gas-phase ion-pair formation e⁻ + AlCl2(StBu) → AlCl2⁻ + StBu⁺ (rearranged) + e⁻
functional: r²SCAN-D4//ωB97X-D3(BJ)
remark: not checked against measurements
thermodynamic threshold energy at 0 K: 7.83 eV